Calculations on monoclinic Mg<sub>5</sub>CdO<sub>6</sub> (P2/m) with DFT-PBE yield a mean distance d<sub>avg</sub> of the 6 nearest atoms from the Cd site of 2.299 Å.
With DFT-PBEsol, we obtain for SnCd3Se2Te2 (C2/m) a mean distance d<sub>avg</sub> of the 6 nearest atoms from the Cd site of 2.926 Å.
Calculations on monoclinic Cd<sub>7</sub>SSe<sub>3</sub>Te<sub>3</sub> (Cm) with DFT-r2SCAN yield a mean distance d<sub>avg</sub> of the 6 nearest atoms from the Cd site of 2.933 Å.
With DFT-PBE, we obtain for Cd6SSe2Te3 (C2) a mean distance d<sub>avg</sub> of the 6 nearest atoms from the Cd site of 2.988 Å.